Co₂NiGe₂ (No. 160), +0.8% uniaxial deformation along [112̄0] | r2SCAN | a: 3.873 Å | cell length c: 13.52 Å | ρ_calc: 9.071 g/cm^3 | mean distance to the closest neighbouring atom: 2.348 Å | smallest first-neighbour distance of nickel: 2.354 Å | longest Ni–X distance (X = first-shell neighbor): 2.987 Å
ordered In₀.₇₅Al₀.₂₅P₀.₇₅As₀.₂₅ (No. 8) | HSE06 | a: 8.268 Å | unit-cell parameter b: 8.254 Å | cell length c: 7.138 Å | ρ_calc: 4.500 g/cm^3 | mean distance to the closest neighbouring atom: 2.456 Å | β (conventional cell): 125.2 °
rock-salt PbSe (Fm-3m) | r2SCAN | a: 6.178 Å | ρ_calc: 8.062 g/cm^3 | mean distance to the closest neighbouring atom: 3.089 Å | average bond length from Pb to its 6 closest atoms: 3.089 Å [expt.: a = 6.124 Å (cubic, 299 K), density 8.274 g/cm³ (NaCl type, 300 K)]
ordered CdS₀.₂₅Se₀.₇₅ (No. 160), under biaxial strain of +2% in the (0001) plane | HSE06 | a: 4.383 Å | cell length c: 41.47 Å | ρ_calc: 5.190 g/cm^3 | mean distance to the closest neighbouring atom: 2.633 Å | smallest first-neighbour distance of selenium: 2.664 Å | longest Se–X distance (X = first-shell neighbor): 2.672 Å
In2NAs (P3m1) | r2SCAN | a: 3.902 Å | cell length c: 19.53 Å | ρ_calc: 6.165 g/cm^3 | mean distance to the closest neighbouring atom: 2.315 Å
Pb₃CdTe₄ (No. 47) | r2SCAN | a: 4.528 Å | unit-cell parameter b: 6.476 Å | cell length c: 9.060 Å | ρ_calc: 7.779 g/cm^3 | mean distance to the closest neighbouring atom: 3.159 Å | smallest first-neighbour distance of cadmium: 3.088 Å
HgGeS (No. 156), under biaxial strain of +2.4% in the (0001) plane | r2SCAN+rVV10 | a: 3.521 Å | cell length c: 7.124 Å | ρ_calc: 6.629 g/cm^3 | mean distance to the closest neighbouring atom: 2.772 Å | smallest first-neighbour distance of germanium: 2.428 Å | longest Ge–X distance (X = first-shell neighbor): 2.428 Å
Ba2BiTaO6 (R-3) | r2SCAN | a: 6.094 Å | cell length c: 14.72 Å | ρ_calc: 8.005 g/cm^3 | mean distance to the closest neighbouring atom: 2.177 Å | smallest first-neighbour distance of oxygen: 1.995 Å | longest O–X distance (X = first-shell neighbor): 1.995 Å